DFT results

Meep, on r2SCAN+U with the gap of HSE06 predicts that zircon-type gadolinium vanadate (gap: HSE06, wavelength: 220, period: 100, width: 30, height: 150) has a wire grid's extinction ratio at 220 nm of 27.7 dB and a wire grid's transmittance at 220 nm of 36 %.